Relaxed structures from a DFT study of these cases:
- C on O's site with added H near the interface of amorphous Al2O3 on amorphous InGaZn4O7
- C on O's site near the interface of amorphous Al2O3 on amorphous InGaZn4O7

They can include metastable forms and reference structures, such as a clean host or a free molecule. Learned potentials proposed many of the starting structures, and made any amorphous part.

A periodic cell (Al52CGa11In11O154Zn44, charge -2), relaxed in HSE06:
273
Lattice="11 0 0 0 11 0 0 0 25.5228" pbc="T T T"
Al 3.612 1.385 0.011
Zn 3.59 4.446 0.036
Zn 0.556 1.371 0.197
O 5.53 3.917 0.17
O 8.569 7.817 0.163
Al 10.69 4.635 0.348
Zn 5.092 8.703 0.312
Zn 2.246 7.019 0.352
Zn 10.523 7.951 0.432
Ga 6.662 0.555 0.455
O 7.005 9.782 0.542
In 7.573 5.877 0.641
O 3.211 8.88 0.757
O 3.001 5.663 1.42
O 5.997 7.255 1.388
Zn 8.63 2.324 1.471
O 3.961 1.878 1.685
O 10.446 1.582 1.845
O 6.861 1.386 2.094
O 7.769 4.008 2.07
O 10.874 4.521 2.127
O 0.867 7.635 2.092
In 7.735 8.491 2.073
In 5.711 3.219 2.259
Zn 4.474 6.562 2.37
O 8.627 6.616 2.535
Zn 1.374 5.745 2.574
Zn 2.376 8.932 2.598
Zn 10.75 10.905 2.786
O 9.531 9.39 2.892
Ga 3.053 0.98 3.037
O 1.691 10.706 2.991
Zn 0.335 2.822 3.157
O 4.856 4.902 3.301
Zn 10.468 7.723 3.532
In 8.921 4.858 3.637
O 3.785 7.937 3.621
O 6.936 9.598 3.603
O 4.393 0.039 3.849
Zn 6.283 0.666 3.832
O 2.177 2.473 3.777
O 5.54 2.571 4.357
O 1.958 5.483 4.442
Zn 5.289 8.943 4.45
Ga 8.623 10.03 4.534
In 3.424 3.873 4.649
O 10.176 3.392 4.679
O 10.254 0.162 4.752
Zn 5.723 5.729 4.839
O 0.881 8.362 4.865
O 9.963 6.287 4.987
Zn 2.584 7.344 5.076
O 7.664 0.442 5.31
O 7.561 5.054 5.286
Zn 0.929 10.286 5.286
O 6.289 7.384 5.565
Zn 4.245 0.457 5.745
In 0.371 4.839 5.719
O 8.908 8.604 5.653
Zn 9.395 1.568 5.883
Ga 8.065 6.895 5.893
O 4.638 4.641 6.095
O 2.388 0.213 6.168
In 6.422 3.24 6.192
O 5.116 9.759 6.198
O 1.783 3.575 6.611
In 10.666 7.904 6.6
O 3.218 7.766 6.844
Zn 6.658 10.83 6.888
O 5.367 1.469 7.029
Zn 1.504 1.658 6.985
O 8.145 2.429 7.134
Zn 5.287 8.175 7.284
O 0.522 6.154 7.411
O 0.663 9.504 7.385
O 10.677 1.455 7.527
Zn 2.693 9.594 7.465
O 8.727 6.986 7.69
Zn 4.673 5.115 8.013
O 6.246 4.046 8.214
Zn 2.316 6.781 8.229
O 6.794 9.68 8.422
Zn 9.695 2.854 8.472
Ga 1.94 3.818 8.487
Zn 4.217 1.188 8.583
O 5.592 6.781 8.563
Zn 0.032 10.845 8.614
O 2.505 2.087 8.809
Zn 6.924 2.331 8.802
Zn 7.297 5.695 8.796
O 3.756 10.328 8.892
O 3.051 5.122 9.001
Zn 10.278 5.731 9.002
O 8.769 4.493 9.214
In 8.276 8.507 9.236
O 0.344 3.946 9.363
O 9.515 10.115 9.643
O 2.28 7.755 9.83
O 5.654 1.362 9.965
O 8.577 2.029 10.034
Zn 5.753 10.269 10.049
O 1.15 10.914 10.222
O 7.585 7.023 10.437
O 10.463 7.069 10.36
Zn 5.469 7.033 10.52
In 2.867 9.584 10.702
Ga 8.592 0.352 10.764
In 2.14 1.627 10.911
Ga 8.386 3.719 10.909
Ga 1.134 7.185 11.129
O 4.826 8.925 11.085
Zn 10.769 9.841 11.339
O 7.252 10.329 11.348
O 3.651 3.072 11.352
Zn 0.36 4.286 11.365
Ga 5.349 2.379 11.512
O 6.679 3.666 11.498
Zn 3.503 5.005 11.566
O 9.547 4.764 11.816
Zn 9.011 6.868 11.88
O 3.359 0.286 11.98
O 1.277 8.79 12.04
O 9.789 0.358 12.14
O 0.767 2.562 12.136
O 1.548 5.638 12.085
C 4.934 6.167 12.235
O 9.495 8.688 12.583
Zn 5.114 8.074 12.823
Zn 6.468 5.17 12.896
Ga 10.309 1.812 13.082
Zn 7.913 9.653 13.063
O 5.643 1.48 13.174
O 8.692 2.662 13.344
Al 4.155 0.427 13.512
O 8.133 6.125 13.641
Zn 0.135 8.609 13.678
Zn 9.35 4.628 13.83
Zn 4.118 5.971 14.022
Al 1.409 5.732 14.14
O 2.572 7.216 14.119
Ga 7.081 2.305 14.229
Zn 1.844 2.641 14.201
O 10.935 6.81 14.228
O 6.618 8.324 14.151
O 4.296 9.679 14.22
O 0.138 4.174 14.349
O 2.787 4.469 14.302
O 0.347 1.298 14.441
O 6.511 4.017 14.518
O 7.226 10.704 14.619
O 3.32 1.264 14.77
Al 2.804 8.716 14.936
O 1.312 9.665 14.887
Al 7.695 7.157 15.007
Al 5.864 9.665 15.214
Al 0.417 0.027 15.585
O 9.715 10.428 15.889
Al 8.148 0.197 16.009
O 7.8 1.887 15.959
O 4.415 5.661 15.989
Al 10.716 6.793 15.993
O 9.059 7.84 15.959
Al 3.22 4.221 16.136
Al 5.959 4.541 16.125
O 1.238 5.741 16.099
O 1.831 3.121 16.194
Al 0.246 4.212 16.152
Al 4.132 1.464 16.347
O 4.704 3.142 16.283
O 6.956 6.191 16.308
O 5.217 0.029 16.426
O 9.74 5.358 16.442
O 3.161 8.237 16.603
O 6.316 8.807 16.692
Al 9.764 9.059 17.003
O 0.282 8.18 17.086
O 0.727 0.496 17.167
O 10.692 3.07 17.319
O 7.175 3.949 17.35
Al 1.324 2.069 17.541
Al 8.356 5.266 17.541
Al 3.56 6.482 17.47
O 7.647 10.984 17.718
O 3.097 1.424 17.772
Al 7.629 2.259 17.752
Al 1.871 8.567 17.822
O 3.108 4.764 17.883
Al 6.467 7.448 17.856
Al 5.977 10.202 17.897
O 5.06 6.553 18.456
O 7.769 6.559 18.638
O 2.438 7.172 18.669
O 9.481 9.468 18.693
O 9.076 1.845 18.76
O 2.131 9.973 18.811
O 6.41 1.98 18.978
Al 3.194 0.342 19.128
O 1.302 2.873 19.147
Al 10.32 3.155 19.055
O 9.164 4.541 19.091
O 6.061 8.825 19.081
O 4.909 10.963 19.208
Al 9.031 0.16 19.258
Al 2.563 4.159 19.438
Al 5.755 3.207 19.978
O 3.964 3.186 20.143
O 1.21 5.276 20.094
Al 10.004 8.514 20.075
O 6.468 4.797 20.219
Al 8.243 5.615 20.17
Al 5.233 6.068 20.154
O 0.724 8.389 20.201
O 10.679 0.245 20.297
Al 2.068 6.956 20.367
Al 1.188 10.121 20.427
O 7.779 0.004 20.542
Al 6.09 0.608 20.469
O 9.367 6.997 20.474
Al 5.078 8.848 20.572
O 3.625 5.665 20.692
O 2.443 0.403 20.762
O 10.512 3.044 20.925
O 3.355 8.429 20.997
O 5.853 7.329 21.235
O 5.779 2.112 21.388
Al 0.642 4.3 21.408
O 9.444 9.216 21.615
O 5.395 10.252 21.569
Al 10.739 1.448 21.664
Al 4.109 2.701 21.928
O 8.429 5.569 22.049
O 2.265 3.738 22.092
O 1.873 6.677 22.152
Al 9.033 7.33 22.19
Al 8.36 10.56 22.22
O 0.936 10.092 22.368
O 9.237 1.183 22.534
Al 3.318 5.396 22.542
Al 2.324 0.338 22.564
Al 3.013 8.125 22.75
O 3.849 1.218 22.872
O 1.042 1.654 22.926
O 4.697 4.141 22.88
O 10.858 4.784 22.957
Al 5.98 7.288 23.1
O 7.66 7.938 23.051
O 6.914 0.317 23.199
O 4.225 6.876 23.204
O 10.461 7.52 23.245
Al 9.01 4.598 23.348
Al 5.116 10.71 23.307
O 7.587 3.422 23.427
Al 10.622 9.334 23.375
O 3.272 9.882 23.461
Al 7.933 1.701 23.594
Al 0.844 6.393 23.644
Al 1.615 3.318 23.801
O 9.007 9.977 23.876
Al 6.062 4.255 24.006
O 5.759 8.934 24.037
O 2.277 5.141 24.097
O 6.53 5.92 24.225
O 1.947 7.911 24.209
Al 7.712 8.963 24.531
O 2.959 2.801 24.829
Al 2.134 9.611 24.98
O 5.051 0.473 25.072
O 0.358 3.197 25.114
O 9.093 4.806 25.121
O 0.312 9.564 25.084
O 8.079 1.541 25.317
O 0.348 6.195 25.413
O 2.17 0.355 25.482

A periodic cell (Al52CGa11In11O154Zn44, charge -2), relaxed in HSE06:
273
Lattice="11 0 0 0 11 0 0 0 25.5228" pbc="T T T"
Al 3.631 1.396 0.001
Zn 3.606 4.459 0.046
Zn 0.571 1.379 0.211
O 5.551 3.936 0.174
O 8.581 7.823 0.166
Zn 5.097 8.709 0.307
Al 10.704 4.643 0.352
Zn 2.247 7.031 0.363
Zn 10.53 7.959 0.447
Ga 6.673 0.558 0.462
O 7.017 9.786 0.545
In 7.579 5.878 0.648
O 3.217 8.89 0.764
O 3.003 5.67 1.425
O 5.99 7.263 1.379
Zn 8.642 2.321 1.484
O 3.975 1.883 1.678
O 10.452 1.575 1.849
O 6.87 1.378 2.105
O 7.78 3.997 2.081
O 10.881 4.525 2.128
O 0.864 7.639 2.101
In 7.726 8.49 2.081
In 5.728 3.219 2.265
Zn 4.475 6.571 2.374
O 8.591 6.604 2.527
Zn 1.376 5.748 2.585
Zn 2.374 8.935 2.609
Zn 10.74 10.903 2.809
O 9.517 9.387 2.904
Ga 3.046 0.982 3.015
O 1.684 10.712 2.963
Zn 0.326 2.824 3.162
O 4.873 4.909 3.296
Zn 10.464 7.724 3.553
O 3.776 7.933 3.635
O 6.912 9.583 3.62
In 8.915 4.862 3.653
O 4.38 0.044 3.842
Zn 6.271 0.668 3.843
O 2.177 2.475 3.755
O 5.552 2.575 4.363
O 1.975 5.476 4.446
Zn 5.272 8.937 4.481
Ga 8.598 10.014 4.55
In 3.432 3.863 4.629
O 10.16 3.372 4.681
O 10.227 0.148 4.776
Zn 5.731 5.731 4.84
O 0.87 8.361 4.881
O 9.994 6.263 4.955
Zn 2.571 7.341 5.093
O 7.64 0.426 5.338
O 7.564 5.07 5.313
Zn 0.889 10.267 5.326
O 6.253 7.372 5.649
O 8.885 8.561 5.628
Zn 4.202 0.468 5.726
In 0.374 4.824 5.71
Zn 9.361 1.562 5.916
Ga 8.032 6.874 5.963
O 4.648 4.623 6.077
O 2.353 0.206 6.173
In 6.398 3.232 6.24
O 5.036 9.751 6.219
O 1.763 3.53 6.588
In 10.638 7.884 6.619
O 3.179 7.757 6.873
Zn 6.587 10.833 6.891
O 5.312 1.466 7.015
Zn 1.454 1.633 7.001
O 8.117 2.438 7.177
Zn 5.254 8.158 7.331
O 0.497 6.125 7.41
O 0.669 9.461 7.419
Zn 2.717 9.606 7.448
O 10.631 1.431 7.558
O 8.814 7.01 7.702
Zn 4.631 5.135 7.959
Zn 2.224 6.775 8.229
O 6.171 4.037 8.281
O 6.719 9.646 8.402
Zn 9.662 2.851 8.537
Ga 1.898 3.802 8.461
Zn 4.205 1.199 8.593
Zn 10.982 10.804 8.61
O 5.471 6.779 8.671
O 2.474 2.074 8.826
Zn 6.954 2.394 8.904
O 3.001 5.113 8.913
O 3.721 10.335 8.926
Zn 10.117 5.719 8.976
In 8.159 8.45 9.218
O 0.296 3.928 9.328
Zn 7.063 5.556 9.264
O 8.689 4.418 9.385
O 9.479 10.021 9.628
O 2.581 7.596 9.948
O 5.648 1.334 9.974
O 8.59 1.953 10.096
Zn 5.726 10.243 10.053
O 1.105 10.865 10.226
O 10.636 6.98 10.338
Zn 4.593 6.984 10.428
O 7.668 6.982 10.492
In 2.84 9.615 10.744
Ga 8.591 0.261 10.764
In 2.087 1.601 10.901
O 4.784 8.942 11.116
Ga 8.433 3.556 11.158
Ga 1.267 7.09 11.15
Zn 0.338 4.303 11.295
Zn 10.742 9.713 11.29
O 7.245 10.241 11.347
O 3.621 2.99 11.423
O 6.633 3.67 11.435
Ga 5.339 2.345 11.516
Zn 9.09 6.843 11.823
O 9.572 4.793 11.887
O 3.287 0.285 12.024
Zn 3.475 4.799 11.993
O 1.299 8.726 12.005
O 0.683 2.553 12.062
O 9.776 0.229 12.168
O 1.548 5.566 12.17
C 4.896 6.125 12.242
Zn 5.456 7.978 12.641
O 9.537 8.618 12.592
Zn 6.485 5.182 12.853
Ga 10.287 1.752 13.015
O 8.618 2.571 13.073
Zn 8.01 9.675 13.072
O 5.633 1.46 13.178
Al 4.128 0.431 13.532
O 8.112 6.155 13.658
Zn 0.187 8.566 13.666
Zn 9.537 4.918 13.875
Zn 4.163 6.149 14.085
O 2.538 7.243 14.147
O 6.641 8.341 14.148
Ga 7.1 2.311 14.173
Zn 1.817 2.639 14.242
Al 1.441 5.722 14.167
O 10.923 6.762 14.248
O 2.828 4.471 14.285
O 4.29 9.73 14.267
O 0.309 1.318 14.417
O 0.181 4.152 14.393
O 6.527 4.016 14.481
O 7.254 10.706 14.599
O 3.309 1.294 14.789
Al 2.833 8.758 14.931
O 1.318 9.677 14.855
Al 7.706 7.184 15.025
Al 5.871 9.689 15.195
Al 0.428 0.04 15.557
O 7.868 1.911 15.892
O 9.736 10.435 15.879
Al 8.174 0.214 15.979
O 4.437 5.686 15.988
Al 10.749 6.809 16.028
O 9.084 7.848 15.974
Al 3.261 4.236 16.136
Al 5.999 4.541 16.097
O 1.273 5.755 16.116
O 1.864 3.146 16.215
Al 0.282 4.223 16.191
O 4.736 3.16 16.278
O 6.971 6.198 16.309
O 5.255 0.066 16.423
Al 4.154 1.483 16.351
O 9.777 5.372 16.463
O 3.18 8.26 16.602
O 6.343 8.827 16.678
Al 9.786 9.08 17.005
O 0.769 0.51 17.132
O 0.308 8.205 17.089
O 10.721 3.072 17.335
O 7.216 3.941 17.319
Al 8.377 5.266 17.548
Al 3.578 6.5 17.477
Al 1.355 2.076 17.552
O 7.668 0.036 17.69
Al 7.656 2.241 17.724
O 3.126 1.441 17.782
Al 1.898 8.592 17.825
O 3.144 4.779 17.887
Al 6.489 7.47 17.856
Al 6.006 10.229 17.886
O 5.076 6.586 18.46
O 7.785 6.566 18.633
O 2.451 7.189 18.667
O 9.495 9.492 18.691
O 9.098 1.859 18.758
O 2.149 9.997 18.816
O 6.433 1.994 18.961
Al 3.221 0.36 19.139
Al 10.34 3.166 19.067
O 9.184 4.553 19.096
O 6.099 8.851 19.072
O 1.332 2.884 19.156
O 4.933 10.974 19.206
Al 9.065 0.184 19.272
Al 2.592 4.176 19.446
Al 5.78 3.215 19.97
O 3.99 3.193 20.142
O 1.225 5.289 20.091
Al 10.02 8.535 20.076
O 6.486 4.808 20.209
Al 8.259 5.63 20.172
Al 5.25 6.078 20.151
O 0.741 8.406 20.2
O 10.704 0.263 20.299
Al 2.084 6.969 20.366
Al 1.212 10.135 20.437
O 7.804 0.02 20.541
Al 6.114 0.616 20.469
O 9.378 7.018 20.47
Al 5.103 8.86 20.563
O 3.64 5.671 20.684
O 2.468 0.413 20.771
O 10.532 3.055 20.929
O 3.377 8.439 20.991
O 5.875 7.341 21.226
O 5.806 2.122 21.381
Al 0.662 4.314 21.41
O 9.463 9.234 21.615
O 5.419 10.261 21.565
Al 10.761 1.461 21.674
Al 4.138 2.709 21.927
O 8.45 5.582 22.046
O 2.284 3.754 22.09
O 1.892 6.688 22.149
Al 9.052 7.344 22.189
Al 8.378 10.572 22.225
O 0.952 10.109 22.372
O 9.258 1.194 22.541
Al 3.335 5.404 22.542
Al 2.346 0.351 22.574
Al 3.034 8.134 22.748
O 3.876 1.228 22.872
O 1.065 1.67 22.927
O 4.719 4.152 22.875
O 10.875 4.795 22.958
O 7.678 7.953 23.047
Al 6 7.299 23.096
O 6.933 0.328 23.195
O 4.246 6.883 23.194
O 10.481 7.532 23.239
Al 5.138 10.715 23.307
O 7.604 3.432 23.425
Al 9.025 4.611 23.35
Al 10.64 9.345 23.382
O 3.292 9.89 23.458
Al 7.949 1.712 23.6
Al 0.863 6.405 23.646
Al 1.635 3.332 23.804
O 9.024 9.986 23.88
Al 6.08 4.266 24.006
O 5.775 8.942 24.034
O 2.295 5.153 24.096
O 6.551 5.931 24.219
O 1.97 7.919 24.208
Al 7.73 8.968 24.537
O 2.986 2.817 24.822
Al 2.149 9.619 24.982
O 5.068 0.478 25.07
O 0.38 3.206 25.119
O 9.107 4.814 25.123
O 0.328 9.566 25.088
O 8.085 1.55 25.323
O 0.361 6.205 25.412
O 2.185 0.369 25.462

A periodic cell (Al52CGa11In11O154Zn44, charge +5, net moment 1 μB), relaxed in HSE06:
273
Lattice="11 0 0 0 11 0 0 0 25.5228" pbc="T T T"
Zn 3.546 4.252 0.034
Zn 0.574 1.28 0.131
O 5.462 3.719 0.097
Zn 2.501 6.795 0.069
Al 10.707 4.556 0.284
O 8.634 7.798 0.289
Zn 10.609 7.868 0.435
Zn 5.142 8.694 0.415
Ga 6.673 0.485 0.465
O 7.045 9.724 0.645
In 7.639 5.903 0.671
O 3.22 8.74 0.737
Zn 8.66 2.287 1.335
O 3.023 5.571 1.381
O 6.073 7.272 1.503
O 3.954 1.817 1.638
O 10.455 1.521 1.812
O 7.797 3.982 1.975
O 6.909 1.349 2.076
In 5.76 3.169 2.132
O 10.849 4.453 2.093
O 0.783 7.628 2.167
In 7.764 8.509 2.249
Zn 4.458 6.567 2.305
Zn 1.336 5.755 2.422
Zn 2.331 8.847 2.514
O 8.669 6.61 2.666
Zn 10.638 10.896 2.818
Ga 3.052 0.927 2.961
O 1.664 10.648 3.046
Zn 0.385 2.775 3.093
O 4.949 4.886 3.145
O 9.496 9.372 3.245
In 8.999 4.75 3.519
Zn 10.456 7.668 3.581
O 3.803 7.93 3.615
Zn 6.304 0.656 3.791
O 2.196 2.397 3.771
O 4.37 10.965 3.849
O 6.991 9.675 3.859
O 5.435 2.513 4.207
O 1.944 5.456 4.341
In 3.485 3.893 4.391
Zn 5.18 9.104 4.377
Zn 5.881 5.718 4.604
O 10.274 3.411 4.683
O 10.323 0.253 4.86
Ga 8.715 10.094 4.893
Zn 2.607 7.262 5.028
O 0.948 8.412 4.962
Zn 1.122 10.369 5.021
O 9.928 6.395 5.122
O 7.612 4.81 5.19
O 7.584 0.552 5.46
O 6.59 7.278 5.472
Zn 4.141 0.473 5.685
In 0.446 4.858 5.696
Zn 9.723 1.769 5.936
O 4.65 4.732 5.865
Ga 8.203 6.485 5.932
In 6.304 3.179 6.001
O 5.063 9.697 6.343
O 2.383 0.014 6.358
O 9.077 9.041 6.434
O 1.719 3.5 6.663
In 10.884 7.976 6.682
O 3.34 7.509 6.809
O 5.159 1.526 6.886
O 8.098 2.342 6.867
Zn 5.335 7.843 6.879
Zn 6.476 0.018 7.025
Zn 1.704 1.594 7.14
O 0.558 6.108 7.426
Zn 3.172 9.453 7.43
O 10.842 1.318 7.686
Zn 4.592 5.288 7.71
O 8.678 6.745 7.705
O 1.193 8.982 8.025
O 5.938 3.872 8.054
Zn 2.213 6.997 8.34
Zn 4.564 2.409 8.499
Ga 1.868 3.901 8.454
O 5.602 6.782 8.473
In 8.351 8.762 8.541
Zn 0.288 10.608 8.614
Zn 7.406 2.807 8.732
O 7.165 10.49 8.712
O 2.662 2.255 8.936
O 3.058 5.173 8.904
Zn 10.118 5.653 8.873
Zn 7.235 5.881 8.988
Zn 10.274 2.443 9.107
O 4.314 9.486 9.285
O 0.319 4.038 9.439
O 8.493 4.485 9.366
O 9.639 10.055 9.593
O 5.788 1.832 9.922
Zn 5.548 8.024 10.004
O 8.669 2.058 10.094
O 7.522 7.582 10.125
Zn 5.522 10.857 10.112
O 10.556 7.052 10.162
O 2.674 7.361 10.249
O 1.294 0.035 10.302
Ga 8.319 0.218 10.367
In 2.744 9.534 10.664
Zn 3.161 5.328 10.888
In 2.309 1.763 11.093
Ga 8.356 3.82 11.187
Ga 1.051 7.208 11.151
Zn 10.694 9.959 11.309
Ga 5.424 2.844 11.386
O 3.712 3.516 11.373
Zn 8.957 7.158 11.418
O 6.953 10.552 11.376
O 3.848 0.197 11.461
O 6.575 4.268 11.478
Zn 0.252 4.423 11.488
O 9.486 5.149 11.822
O 0.49 2.562 11.865
O 9.46 0.27 12.031
O 5.144 8.139 12.012
O 1.167 8.844 11.96
O 1.585 5.716 12.164
O 9.354 8.676 12.546
Ga 10.065 1.777 12.83
O 8.475 2.771 12.872
Zn 6.46 5.591 12.939
C 5.635 7.44 12.904
Zn 7.974 9.994 12.895
Al 4.183 0.614 13.131
O 5.584 1.849 13.105
O 2.909 1.766 13.401
Zn 10.872 8.653 13.675
Zn 9.671 5.473 13.806
O 8.035 6.379 13.814
Zn 4.233 3.267 13.995
O 2.908 7.509 14.023
Ga 7.129 2.591 14.117
Zn 1.387 2.81 14.076
Al 1.865 6.031 14.081
O 5.878 8.023 14.107
O 4.117 10.222 14.214
O 2.788 4.474 14.282
O 0.185 6.86 14.306
O 10.939 1.437 14.353
O 10.852 4.123 14.371
O 6.158 4.182 14.359
O 1.092 9.87 14.545
O 7.109 10.382 14.615
Al 2.669 9.162 14.657
Al 7.482 7.373 15.129
Al 5.524 9.952 15.313
Al 0.242 0.143 15.439
Zn 4.318 7.329 15.444
O 7.726 1.819 15.706
Al 8.022 0.089 15.947
O 9.663 10.463 15.886
O 1.693 5.832 16.003
O 4.537 3.193 16.076
Al 10.85 3.93 16.104
Al 5.901 4.714 16.1
Al 0.214 6.754 16.107
O 8.809 7.966 16.055
O 1.504 3.151 16.234
Al 2.858 4.371 16.18
O 6.542 6.416 16.24
O 4.247 5.637 16.29
O 3.141 8.783 16.312
O 5.308 0.228 16.561
O 10.097 5.526 16.644
O 5.981 8.808 16.619
O 0.932 0.503 16.926
O 7.443 4.189 16.909
O 0.378 8.289 16.969
Al 9.751 9.059 16.989
Al 4.829 1.821 17.166
O 9.85 3.003 17.163
Al 8.014 2.553 17.428
Al 1.609 1.926 17.54
Al 8.644 5.289 17.635
Al 2.015 8.706 17.684
O 7.687 10.808 17.67
Al 3.597 6.048 17.949
Al 6.41 7.393 17.867
O 3.284 1.5 17.958
Al 6.021 10.184 17.979
O 3.017 4.432 18.052
O 6.197 2.387 18.169
O 2.479 7.219 18.523
O 5.13 6.397 18.647
O 7.792 6.518 18.564
O 9.551 9.421 18.694
O 2.232 10.011 18.808
O 8.833 1.799 18.912
O 1.059 2.809 18.956
Al 10.206 3.003 19.09
O 5.995 8.746 19.064
Al 8.96 0.072 19.238
O 9.172 4.493 19.155
O 5.117 0.098 19.313
Al 3.349 0.3 19.265
Al 2.482 3.982 19.696
Al 5.81 3.027 19.752
O 1.136 5.273 20.008
O 0.745 8.366 20.133
Al 10.017 8.453 20.079
O 4.007 2.985 20.172
O 6.527 4.595 20.157
Al 8.203 5.569 20.202
O 10.685 0.231 20.259
Al 5.283 5.813 20.31
Al 1.986 6.96 20.293
Al 1.181 10.113 20.404
O 9.352 6.941 20.481
O 7.788 10.76 20.544
O 3.593 5.492 20.617
Al 5.076 8.555 20.582
O 2.468 0.357 20.785
Al 6.145 0.262 20.879
O 10.492 3.015 20.934
O 3.341 8.248 20.923
O 6.011 1.992 21.16
O 5.918 7.122 21.281
Al 0.479 4.407 21.382
O 9.511 9.132 21.649
O 5.321 9.907 21.65
Al 10.753 1.412 21.652
Al 4.403 2.532 21.887
O 2.109 3.777 21.936
O 8.355 5.536 22.053
O 1.829 6.594 22.097
Al 9.021 7.278 22.212
Al 8.44 10.459 22.232
O 0.966 10.019 22.345
O 9.245 1.104 22.503
Al 3.259 5.292 22.482
Al 2.369 0.265 22.565
Al 2.978 8.036 22.695
O 4.007 1.071 22.77
O 4.728 4.046 22.793
O 1.09 1.576 22.892
O 6.856 0.27 22.971
O 10.766 4.808 22.957
O 7.668 7.859 23.13
O 4.204 6.792 23.162
Al 5.985 7.205 23.178
O 10.435 7.467 23.287
O 7.558 3.364 23.403
Al 8.947 4.565 23.351
Al 10.642 9.276 23.38
Al 5.094 10.496 23.38
Al 7.901 1.639 23.506
O 3.279 9.791 23.46
Al 0.796 6.331 23.62
Al 1.618 3.215 23.695
O 8.998 9.93 23.899
Al 6.045 4.186 24.008
O 2.288 5.04 24.049
O 5.784 8.85 24.128
O 1.924 7.844 24.151
O 6.488 5.849 24.318
Al 7.769 8.876 24.616
O 2.981 2.658 24.683
Al 2.141 9.517 24.978
O 5.07 0.344 25.076
O 0.381 3.118 25.054
O 9.091 4.77 25.117
O 0.328 9.512 25.083
O 8.036 1.446 25.23
O 0.424 6.114 25.429
O 2.203 0.255 25.505
Al 3.635 1.295 25.493
